DFT results

Task: estimate the r2SCAN+SOC result for a scandium atom occupying a zirconium lattice site (Sc_Zr) (site 4 of 6) in Zr₁₀IrSb₅ (space group C2, monoclinic) (on 1 of 20 sublattice sites) (remark: doubtful: it includes the strain energy of another functional's geometry).
Answer: ΔE_sub -0.1 eV

Q: What does r2SCAN give for BeZnCd₂SeTe₃ (space group Cm, monoclinic)?
A: The effective mass of electrons is 0.15 mₑ.